compound; system; theory; remark; oxygen-17 hyperfine interaction tensor eigenvalue closest to zero [MHz]; principal component of A(¹⁷O) with the second-largest magnitude [MHz]; ¹⁷O principal hyperfine coupling constant (largest in magnitude) [MHz]; core correction A1c to the ¹⁷O Fermi-contact hyperfine coupling [MHz]
monoclinic hafnium oxide; Rh_Hf, charge +1, spin 1, about C1 symmetry, nucleus: O with 1 Rh at 2.09 Å and 3 Hf at 2.17 to 2.30 Å, 2.09 Å from the atom with the most spin; HSE06; -; -0.52; 0.78; -7.90; 1.12
α-alumina; F_O-La_Al pair, charge 0, spin 1/2, about C1 symmetry, nucleus: O with 4 Al at 1.87 to 2.01 Å, 1.9 Å from the atom with the most spin; HSE06; this charge is never the stable one; -60.0; -60.3; -75.3; 2.75